Calculated properties

compound & symmetry & theory & energy of formation [eV per atom] \\
\hline
Ac2 In1 La4 Tl1 & #123 & r2SCAN+rVV10 & -0.3 \\
Hf1 Ir1 Si1 & #189 & DFT-PBEsol & -1.1 \\
F6 Mg1 Ra2 & #164 & DFT-r2SCAN & -4.0 \\
Br1 H2 Li1 Sr1 & #129 & DFT-r2SCAN & -1.1 \\
Ag1 Ce1 Cl6 Rb2 & #225 & r2SCAN+rVV10 & -2.1 \\
Hg2 In1 K1 O4 & #12 & DFT-r2SCAN & -1.1 \\
Ca1 Mg1 Pb2 & #123 & DFT-PBEsol & -0.4 \\
In2(CN2)3 & C2/m & DFT-r2SCAN & 0.0 \\
YbCu2 & Imma & DFT-r2SCAN & -0.2 \\
C2 Ta1 V1 & #194 & DFT-r2SCAN & -0.5 \\
K1 Pb3 Sb1 Te5 & #12 & r2SCAN+rVV10 & -0.5 \\
Cd2 Ge3 O9 Zn1 & #147 & DFT-r2SCAN & -1.7 \\